DFT results

HfZrTiPd4As4 (Pm) by r2SCAN -> states at the Fermi level per eV per atom of its element (Hf 5d) 0.21, states at the Fermi level per eV per atom of its element (Zr 4d) 0.25, states at the Fermi level per eV per atom of its element (Ti 3d) 0.33, states at the Fermi level per eV per atom of its element (Pd 4d) 0.070, states at the Fermi level per eV per atom of its element (As 4s) 0.004, states at the Fermi level per eV per atom of its element (As 4p) 0.059